Computed values

r²SCAN molecular dynamics run on GaN(0001) with every top Ga capped, three quarters by OH and one quarter by H₂O, recoil ejection of H2O from the surface, H₂O launched as a whole along the outward normal, its O having 1 bond to surface Ga and lying 0.52 Å below the outermost atom, 1.05 nm² surface cell, T = 0 K (remark: not checked against measurements; may be off, as the trajectory didn't conserve energy well) finished: estimated asymptotic outward kinetic energy of H₂O for an initial recoil energy of 2.574 eV = 0.07 eV
r²SCAN molecular dynamics run on clean amorphous HfO₂ after addition of HCl at 7.5 nm⁻², recoil ejection of H2O from the surface, kick to the intact H₂O along the outward normal, no covalent anchoring, O sitting 0.14 Å lower than the highest atom, cell area 1.19 nm², 0 K (remark: not checked against measurements; a learned potential made the glass) finished: estimated asymptotic outward kinetic energy of H₂O for an initial recoil energy of 0.7638 eV = 0.11 eV, estimated asymptotic outward kinetic energy of H₂O for an initial recoil energy of 1.273 eV = 0.63 eV